Task: estimate the LDA on PBEsol geometries result for randomly distributed substitutional Ag on Cu sites in Cu (copper) (Fm-3m, No. 225) (defect-to-lattice-site ratio 5.8:100).
Answer: Fermi-level DOS per atom 0.30 states/(eV atom)

Q: What does LDA on PBEsol geometries give for randomly distributed substitutional S on Al sites in NiAl (nickel monoaluminide) (Pm-3m, No. 221) (2.8 defects per 100 lattice sites, i.e. 6% of the Al sublattice)?
A: The Fermi-level DOS per atom is 0.39 states/(eV atom).

Q: What does PBEsol give for randomly placed Zr atoms on Al sites in Al (Fm-3m) (12.0 per 100 lattice sites)?
A: The Fermi-level DOS per atom is 0.47 states/(eV atom).

Task: estimate the r2SCAN on PBEsol geometries result for randomly distributed substitutional W on Ti sites in TiN (titanium(III) nitride) (Fm-3m, No. 225) (2.9 defects per 100 lattice sites, i.e. 6% of the Ti sublattice).
Answer: Fermi-level DOS per atom 0.39 states/(eV atom)

Task: estimate the PBEsol on rescaled r2SCAN geometries result for a self-supporting film (orientation (111), thickness 1.77 nm) of CoSi (cobalt monosilicide) (P213, No. 198) (asymmetric slab of 28 atomic layers, Co-terminated top surface cut 0.71 Å above the next Si layer) (remark: functionals differ widely on its moments).
Answer: Fermi-level DOS per atom 0.493 states/(eV atom)

Task: estimate the RPBE on rescaled r2SCAN geometries result for a self-supporting film (orientation (10-10), thickness 1.9 nm) of intermetallic Pd2Al3 (P-3m1, No. 164) (atomic layers: 16, termination: Al on both faces).
Answer: Fermi-level DOS per atom 0.244 states/(eV atom)

Task: estimate the PBEsol on rescaled r2SCAN geometries result for an unsupported Ø 0.42 nm nanowire with [110] axial orientation, made of Mo (molybdenum) (Im-3m, No. 229) (4 atoms per unit cell).
Answer: Fermi-level DOS per atom 0.967 states/(eV atom)

Task: estimate the PBEsol on rescaled r2SCAN geometries result for a free-standing 1.04 nm thick (111) film of AuAl2 (Fm-3m) (9 atomic layers, both faces Al-terminated and cut 0.87 Å above the next Au layer).
Answer: Fermi-level DOS per atom 0.525 states/(eV atom)